Task: estimate the r2SCAN+rVV10 result for a surface Ir atom (bonded to 9 Ir, and to Ga of the adsorbate; level with the adsorbate-free surface's top heavy atom; one of 3 alike) beside the adsorbed product of the step GaMe3 → GaMe2* + Me* on clean Ir(111) (adsorbed at an areal density of 0.98/nm²) (remark: the product may have lower forms).
Answer: minimum Ir–Ir bond length 2.68 angstrom, Ir-Ir bond length (max) 2.74 angstrom and iridium–gallium bond distance to the adsorbate 2.65 angstrom